[LDA] SrLiBi [P63/mmc]: volume = 27.5 Å³ per atom
[PET-OMat-S (machine-learned potential)] Nb5VMo2 [C2], -3% uniaxial strain along [100]: volume = 17.0 Å³ per atom
[GGA-PBEsol] rhombohedral InHgPS [R3m]: volume = 25.3 Å³ per atom
[r²SCAN] rhombohedral In₂Al₅As₄Bi₃ [R3m]: volume = 28.2 Å³ per atom
[HSE] monoclinic Y₁₀BC [C2/m]: volume = 29.3 Å³ per atom
[BEEF-vdW] monoclinic ZnNbI₄ [C2/m]: volume = 35.8 Å³ per atom
[rev-vdW-DF2] trigonal Al₂In₂PSb₃ [P3m1]: volume = 30.2 Å³ per atom
[GGA-PBEsol] GeVCSn [Cc], at 5 GPa: volume = 14.6 Å³ per atom
[GAM] hexagonal In₂Ni₄YLa [P6̄m2]: volume = 19.4 Å³ per atom
[MS0] Ca2Au3Ga [Pmm2] (remark: doubtful: it relaxed to a cell whose proportions differ from the given one's by over 8%): volume = 22.5 Å³ per atom
[r²SCAN] orthorhombic Rh₂TaB₄ [Immm], uniaxial strain ∥ [001]: -1.5%: volume = 9.4 Å³ per atom
[r2SCAN+D3(BJ)] trigonal NbTaCSe₂ [P3m1]: volume = 17.2 Å³ per atom
[r²SCAN] trigonal V₂TiSrO₈ [P3̄m1]: volume = 14.6 Å³ per atom
[GGA-PBEsol] rhombohedral ZrScP₂ [R3̄m]: volume = 17.9 Å³ per atom
[PET-OMat-S (machine-learned potential)] trigonal SnLiRbCl₆ [P312], P = 4 GPa: volume = 25.7 Å³ per atom
[SOGGA] monoclinic V₂MgS₄ [C2/m]: volume = 15.8 Å³ per atom
[r2SCAN+rVV10] rhombohedral GaIn₃Te₂Se₂ [R3m]: volume = 31.2 Å³ per atom
[r²SCAN] hexagonal AlAuZr [P6̄m2]: volume = 18.5 Å³ per atom
[GGA-PBEsol] monoclinic Ga₂AlInP₃As [Pm]: volume = 22.1 Å³ per atom
[optB88-vdW+U] Cd3ZnS2Te2 [P3m1]: volume = 28.9 Å³ per atom
[PET-MAD-S 1.6 (machine-learned potential)] tetragonal SnGaKS₄ [I4̄]: volume = 28.3 Å³ per atom
[HSE] HgZn4STe4 [I-4]: volume = 28.0 Å³ per atom
[GGA-PBEsol] monoclinic NbTaAsP [Pc]: volume = 16.3 Å³ per atom
[r²SCAN] tetragonal SnGaAlMgAs₄ [I4̄]: volume = 25.1 Å³ per atom